Simulation summary

[Boltzmann transport at a constant relaxation time (r2SCAN's bands fitted to HSE06's, with spin-orbit coupling)] Li4Ti4Ni5Ge5 in I-4, temperature: 600, bands: hse06: S (undoped, T = 600 K) = 185 uV/K
[Boltzmann transport at a constant relaxation time (r2SCAN's bands fitted to HSE06's, with spin-orbit coupling)] Tl4PbTe3 in I4/mcm, temperature: 600, bands: hse06: S (undoped, T = 600 K) = -35 uV/K
[Boltzmann transport at a constant relaxation time (r2SCAN's bands fitted to HSE06's, with spin-orbit coupling)] C11b WSi2: S (undoped, T = 600 K) = 0.0 uV/K, transport effective mass of electrons for n = 10²⁰ cm⁻³ at 600 K = 0.34 m_e, thermopower at 600 K for electron doping of 10²⁰ cm⁻³ within the constant scattering time approximation = 0.0 uV/K, transport effective mass of holes for p = 10²⁰ cm⁻³ at 600 K = 0.29 m_e, p-type Seebeck coefficient S (CRTA, p = 10²⁰ cm⁻³, T = 600 K) = 0.0 uV/K, complexity factor Nv*K* at an electron doping level of 10²⁰ cm⁻³ and T = 600 K = 1.0